Calculated properties

low-density a-InGaZnO4 (ρ = 4.75 g/cm³), In atom (bonded to 4 O; 3.19 Å from the defect) at an O vacancy (charge 0; the missing O was bonded to 1 In and 1 Ga; nearest metals In at 1.6 Å, Ga at 1.6 Å, In at 3.2 Å, Zn at 3.6 Å and Ga at 3.8 Å) by HSE06 on r2SCAN geometries (remark: such values missed their lab check, which had only other elements; a learned potential made the glass; the sign means little, as η is near 1) → quadrupole coupling C_Q of ¹¹⁵In -210 MHz
amorphous indium gallium zinc oxide with an atomic ratio of In:Ga:Zn = 3:1:2, In atom (bonded to 5 O; 3.86 Å from the defect) at an O vacancy holding two H (charge +2; as one H on metal and a hydroxyl; the missing O was bonded to 2 In and 1 Ga; nearest metals In at 2.1 Å, In at 2.4 Å, Ga at 2.4 Å, Ga at 3.2 Å and Zn at 3.5 Å) by LAK on r2SCAN geometries (remark: such values missed their lab check, which had only other elements; a learned potential made the glass) → quadrupole coupling C_Q of ¹¹⁵In 147 MHz
amorphous indium gallium zinc oxide with an atomic ratio of In:Ga:Zn = 4:2:3, In atom (bonded to 6 O at 2.12 to 2.31 Å), defect-free quenched configuration #3 by r²SCAN (remark: such values missed their lab check, which had only other elements; a learned potential made the glass) → quadrupole coupling C_Q of ¹¹⁵In 111 MHz, field-gradient asymmetry η 0.20
amorphous In-Ga-O with In:Ga = 1:2, In atom (with a share of the trapped electrons; neighbours O at 2.13, 2.23, 2.32 and 2.64 Å; nearest metal In at 2.88 Å; 2.04 Å from the defect) at an O vacancy holding one H (charge -1; as H on metal; the missing O was bonded to 4 In; nearest metals In at 2.0 Å, In at 2.1 Å, In at 2.2 Å, In at 2.8 Å and Ga at 3.3 Å) by HSE06 on r2SCAN geometries (remark: such values missed their lab check, which had only other elements; a learned potential made the glass; metals trap two of the electrons, and in HSE06 such forms are almost never as stable as charge +1; the sign means little, as η is near 1) → quadrupole coupling C_Q of ¹¹⁵In 280 MHz, field-gradient asymmetry η 0.91